| crystal | space group | case | theory | remark | result | experiment |
|---|---|---|---|---|---|---|
| calcite-type MnCO3 | - | ε_biax = -0.5% in the (10-10) plane | LDA+U | - | maximum atom-resolved spin moment 4.588 Bohr magnetons | unstrained MnCO3 (calcite, R-3c): ordered moment = 5 μB (for Mn) |
| NaGaSeTe | P4/mmm, No. 123 | - | PET-OMAD-S (machine-learned potential) | - | C<sub>11</sub> 41.15 GPa; C<sub>12</sub> 68.32 GPa; C<sub>13</sub> 16.92 GPa; C<sub>33</sub> 110.1 GPa; C<sub>44</sub> 9.78 GPa | - |
| Pt | - | at 6 GPa | revTPSS | - | electronic DOS in a window of about ±0.2 eV centered on the Fermi energy 1.700 states/eV per atom; mean Fermi speed 4.490 10⁵ m/s; orientationally averaged unscreened plasma frequency 9.062 eV; direction-averaged ρλ 3.463 10⁻¹⁶ Ω m² | Pt (Fm-3m) at ambient pressure: plasma energy = 6.6 eV (300 K, infrared Drude fit) |
| GeTiO<sub>3</sub> | R-3, No. 148 | - | WC | doubtful: it relaxed to a cell whose proportions differ from the given one's by over 8% | calculated energy band gap 1.3 eV | - |
| zinc-blende SiGe | F-43m | - | PW91 | - | V/N 22 A^3/atom | - |
| BiSbTe<sub>3</sub> | R3m, No. 160 | - | LDA | - | bulk modulus K 47 GPa | - |
| Ga2TeSe | P-3m1 | - | r2SCAN+D3(BJ) | doubtful: it includes the strain energy of another functional's geometry | heat of formation -0.5 eV per atom | - |
| AuAg<sub>7</sub>InSn | Pm, No. 6 | +1.6% uniaxial strain along [001] | PBEsol | - | V/N 18 A^3/atom | - |